crystal, symmetry, case, functional, remark, static dielectric constant, measured
MgRbF3, No. 221, fixed CsMgF3 cell, PBE, -, 9.1, -
WN2, P-6m2, +1% uniaxial strain along [1-100], r2SCAN, -, 13.3, -
hexagonal MgCsCl3, -, "(0001) biaxial strain, ε = -3.6%", PBE, -, 7.7, -
cristobalite-type BPO4, -, -, PBEsol, -, 4.9, -
Y2Mg3As4, No. 215, "(001) biaxial strain, ε = +0.75%", PBE, -, 12.1, -
GaAlIn2O6, No. 146, -, PBE, -, 14.9, -
MoWSe4, No. 187, "(0001) biaxial strain, ε = +0.75%", PBE+D3(BJ), doubtful, 14.1, -
ZrHfO4, No. 115, "ε_[110] = +3%, uniaxial", PBEsol, doubtful, 131.0, "Hf0.5Zr0.5O2 (alloy, Pca21): static permittivity 36 (10 nm film, 1 kHz, zero bias, oxygen-rich (10 s ozone dose), ferroelectric, small-signal capacitance)"
ZnCdCl4, No. 10, -, PBE+D3(BJ), -, 8.3, -
Zn3MgO4, No. 25, "(001) biaxial strain, ε = -2%", PBEsol, doubtful, 8.7, -
CuAlTi2O6, R3, -, PBEsol, doubtful, 28.0, -
SnSi3O8, Immm, -1.5% biaxial strain in the (010) plane, PBEsol, -, 13.6, -
ZnTe, -, -, PBEsol, doubtful, 11.4, "static permittivity 10.1 (zincblende, single crystal)"
alpha-Sr3P2O8, -, "(0001) biaxial strain, ε = -0.8%", LDA, -, 16.9, -
ZnMg3O4, No. 156, -, LDA, -, 6.4, -
rhombohedral AlF3, -, -, PBE, -, 5.0, static permittivity 6
zinc-blende SiC, -, "under biaxial strain of +2% in the (001) plane, other dimensions fixed", PBEsol, -, 10.6, "unstrained SiC (3C, F-43m): static permittivity 10"
PdK2C2, No. 164, "under biaxial strain of -2.25% in the (10-10) plane, other dimensions fixed", PBEsol, doubtful, 11.6, -
half-Heusler PtTiGe, -, -, PBE, -, 25.0, -
ZnMgSSe, No. 156, -, PBEsol, -, 8.4, -
Zr3SiO8, P-43m, on the lattice of Zr3TiO8, PBEsol, -, 21.2, -
tetragonal ZrOS, P4/nmm, "+2% biaxial strain in the (001) plane, other dimensions held", LDA, doubtful, 22.9, -
zircon-type ScPO4, I41/amd, -1% biaxial strain in the (001) plane, PBEsol, -, 11.4, -
TaGaSr2O6, No. 225, "(110) biaxial strain, ε = +1%", PBEsol, -, 39.1, "unstrained Sr(Ga0.5Ta0.5)O3 (alloy, cubic perovskite, Pm-3m): static permittivity 27 (ceramic, at 1 MHz)"
ZnO, -, "ε = +2% along [0001], all other strain components zero", PBE, doubtful, 11.7, "unstrained ZnO (P63mc): static permittivity 9 (300 K, bulk material)"
1T-HfSe2, No. 164, "ε_[11-20] = +1.6%, uniaxial", PBE+D3(BJ), doubtful, 42.2, "unstrained HfSe2 (P-3m1): static permittivity 38.2 (in the basal plane, infrared reflectivity)"
half-Heusler SnPdHf, -, -, PBEsol, doubtful, 22.8, -
AlSb, F-43m, -, LDA, -, 13.1, static permittivity 11 (zincblende)
AlInPAs, No. 25, -, PBEsol, doubtful, 13.1, -
ZnMgO2, No. 166, "ε_[0001] = -1.5%, uniaxial", r2SCAN, -, 15.1, -
CdMgS2, No. 160, "(10-10) biaxial strain, ε = +1.5%", PBEsol, -, 8.1, -
wurtzite MgO, No. 186, "ε_[11-20] = +1.6%, uniaxial", PBEsol, -, 6.3, unstrained MgO (Fm-3m): static permittivity 9.65